crystal & space group & case & method & remark & result \\
\hline
diamond cubic Si & Fd-3m & C on Si's site next to a vacancy of Si, in its lowest form at each charge & DD-r²SCAN & the spin is unsure & Ω$_{rel}$ at q = 0 -28.6 Å^3; biaxial strain coefficient of the defect formation energy ((001) plane, tensile positive), lowest value over all orientations, charge state 0 175 meV/%; biaxial strain coefficient of the defect formation energy ((001) plane, tensile positive), highest value over all orientations, charge state 0 321 meV/%; strain derivative of the defect formation energy for uniaxial stress along [110] (tensile strain positive), charge state 0, minimum over defect orientations 25 meV/%; highest slope of formation energy vs. tensile strain among defect orientations, uniaxial stress along [110], charge 0 276 meV/% \\
β-Si3N4(0001) with 6.0 OH and 6.0 NH per nm² & - & reaction N-H* + Mo(NMe2)4 → N-Mo(NMe2)3* + HNMe2 (Mo(NMe2)4 = tetrakis(dimethylamido)molybdenum), 1.50 nm² cell & rev-vdW-DF2//r²SCAN+rVV10 & not checked against measurements; other bonds change too; the product isn't quite the equation's; the slab has a lower form & reaction energy from the separated reactants to the separated products 0.06 eV \\
amorphous oxide with a metal composition of In:Ga:Zn = 4:2:3 & - & O atom (bonded to 2 In and 2 Zn; 3.28 Å from the defect) at interstitial H (charge +1; as a hydroxyl; nearest metals Ga at 2.5 Å, In at 2.5 Å, In at 2.6 Å, Ga at 2.7 Å and In at 2.8 Å) & r2SCAN & such values missed their lab check; a learned potential made the glass & ¹⁷O C_Q 1.95 MHz; asymmetry parameter η of the electric field gradient tensor 0.70 \\
Ca-doped antipolar orthorhombic Pbca Hf$_{0.5}$Zr$_{0.5}$O$_{2}$ with 3.12% Ca on the cation sites and 1.56% charge-compensating O vacancies on the O sites & - & ε$_{xx}$ = ε$_{yy}$ = -2% referred to the polar phase's (111) plane, this phase's own lowest-energy orientation, one SQS realization, Zr$_{16}$Hf$_{15}$CaO$_{63}$ & PBEsol & not checked against measurements & smallest of the three pseudocubic lattice parameters 4.984 angstrom; middle pseudocubic lattice parameter 5.049 angstrom; max(a$_{pc}$, b$_{pc}$, c$_{pc}$) 5.202 angstrom \\